Simulation summary

Q: What does PBEsol give for RhYC<sub>2</sub> [Amm2] (+2% [010] uniaxial strain)?
A: The min. optical phonon freq. at Γ (imag. as negative) is 157.7 1/cm.

Q: What does HSE06 give for potassium aluminium molybdate [P-3m1]?
A: The theoretical VBM–CBM gap is 5.60 eV.

Task: estimate the HSE06+BSE result for ordered Mg<sub>0.6</sub>Zn<sub>0.4</sub>O [I4/mmm] (applied [001]–[100] shear of +1.8%).
Answer: n at 589 nm including e–h interaction 1.924

Task: estimate the PBEsol result for MgCd2Be2Te5 [I-4m2] (+3.38% shear strain between [001] and [110]).
Answer: static ε<sub>r</sub> 10.1

Q: What does r2SCAN give for Ca<sub>6</sub>S<sub>5</sub>Se [C2/m] (-2% [100] uniaxial strain)?
A: The longest Ca bond length in the first coordination shell is 2.910 Å and the avg. transverse strain ε<sub>T</sub> is 0.487 %.

Q: What does r2SCAN give for Ba<sub>4</sub>As<sub>2</sub>HBr [R-3m]?
A: The atomic volume is 35.5 Å³/atom.

Q: What does PBEsol give for KNaBa2Br6 [R3]?
A: The enthalpy of formation is -2.08 eV atom⁻¹.

Task: estimate the HSE03 result for Bi2O2Te [I4/mmm] (+3% uniaxial strain along [001]).
Answer: atomic volume 20.5 Å³/atom

Task: estimate the LDA result for Ag<sub>2</sub>SrS<sub>2</sub> [P-3m1] (remark: without LO-TO splitting).
Answer: highest Γ-point phonon frequency 271 1/cm

Task: estimate the LDA result for TlCs<sub>2</sub>Cl<sub>3</sub> [Immm].
Answer: B<sub>0</sub> 22 GPa

Task: estimate the LC-ωPBE+SOC result for In4S5Te [C2/m].
Answer: atomic volume 23.4 Å³/atom

Task: estimate the HISS result for Sn3Ge2Si3 [P3m1] (at 1.5 GPa).
Answer: DOS within ~0.2 eV of E<sub>F</sub> 0.086 states/eV per atom